DFT results

nickel orthosilicate (Fd-3m) by hybrid DFT (HSE06) → lattice constant a 8.047 Å; vs experiment: a = 8.044 Å (spinel, single crystal, single-crystal X-ray diffraction)